{"compound": "A-site-ordered perovskite V₄Mn₃CaO₁₂", "method": "SOGGA", "density of states within about 0.4 eV of the Fermi energy [states/eV per atom]": 0.474, "spin polarization ratio near the Fermi energy [%]": 56.09, "largest local magnetic moment (spin contribution) [μB]": 3.924}
{"compound": "gold silicide Au₂Si", "space_group": "Fm-3m", "method": "DFT-r2SCAN", "density of states within about 0.4 eV of the Fermi energy [states/eV per atom]": 0.354}
{"compound": "D022 vanadium trialuminide", "system": "Co-on-Al substitution (Co_Al) (site 2 of 2), 1 out of 27", "method": "DFT-HSE06", "remark": "doubtful: the average over energy may be far from the value at the Fermi level itself, and can even change the other way", "density of states within about 0.4 eV of the Fermi energy [states/eV per atom]": 0.164}
{"compound": "intermetallic Pd₉GaSn₂", "space_group": "I4mm", "system": "neutral missing Sn atom (V_Sn) (site 2 of 2), periodic cell with 24 atoms", "method": "DFT-r2SCAN", "density of states within about 0.4 eV of the Fermi energy [states/eV per atom]": 0.661}
{"compound": "A15 niobium-tin", "space_group": "Pm-3n", "system": "Sr-on-Nb substitution (Sr_Nb), 1 out of 24", "method": "DFT-r2SCAN", "density of states within about 0.4 eV of the Fermi energy [states/eV per atom]": 0.973}
{"compound": "niobium chromium gallium carbide NbCrGaC", "space_group": "P6₃mc", "system": "B-on-C substitution (B_C), 1 out of 8", "method": "DFT-PBEsol", "density of states within about 0.4 eV of the Fermi energy [states/eV per atom]": 0.650}
{"compound": "intermetallic IrSn", "space_group": "P-3m1", "system": "W-on-Sn substitution (W_Sn), 1 out of 18", "method": "DFT-HSE06", "density of states within about 0.4 eV of the Fermi energy [states/eV per atom]": 0.325}
{"compound": "NiPS", "space_group": "P2₁/c", "method": "DFT-r2SCAN", "density of states within about 0.4 eV of the Fermi energy [states/eV per atom]": 0.562}
{"compound": "MoTaS₂Se₂", "space_group": "P3m1", "system": "Sb-on-Se substitution (Sb_Se) (site 1 of 4), 1 out of 12", "method": "vdW-DF-cx", "density of states within about 0.4 eV of the Fermi energy [states/eV per atom]": 0.516}
{"compound": "Ca2AgAl7", "space_group": "P-4m2", "system": "Cd substituting for Ag, 1 in 4", "method": "DFT-r2SCAN", "density of states within about 0.4 eV of the Fermi energy [states/eV per atom]": 0.227}
{"compound": "intermetallic Ba₄SrGaAl₅", "space_group": "P-6m2", "system": "In-on-Ga substitution (In_Ga), 1 out of 4", "method": "DFT-PBEsol", "density of states within about 0.4 eV of the Fermi energy [states/eV per atom]": 0.661}
{"compound": "HfV3Ga2N2", "space_group": "P3m1", "method": "DFT-r2SCAN", "density of states within about 0.4 eV of the Fermi energy [states/eV per atom]": 0.652}
{"compound": "ordered Hf₀.₅Zr₀.₅NbN₂", "space_group": "P-6m2", "system": "neutral antisite Hf on the Zr sublattice (Hf_Zr), periodic cell with 32 atoms", "method": "HSE12s", "density of states within about 0.4 eV of the Fermi energy [states/eV per atom]": 0.312}
{"compound": "Sc₄NS", "space_group": "C2/m", "system": "Cl-on-N substitution (Cl_N), 1 out of 6", "method": "DFT-r2SCAN", "density of states within about 0.4 eV of the Fermi energy [states/eV per atom]": 0.693}
{"compound": "Ce3AlC", "space_group": "Pm-3m", "system": "Sn substituting for Al, 1 in 8", "method": "DFT-HSE06", "density of states within about 0.4 eV of the Fermi energy [states/eV per atom]": 0.518, "spin polarization ratio near the Fermi energy [%]": 11.17, "net μ_spin per cell [μB]": 24.53, "largest local magnetic moment (spin contribution) [μB]": 0.896}
{"compound": "SrHfIr2Al", "space_group": "I-4m2", "system": "neutral Hf vacancy, 25-atom cell", "method": "DFT (LDA)", "density of states within about 0.4 eV of the Fermi energy [states/eV per atom]": 0.475}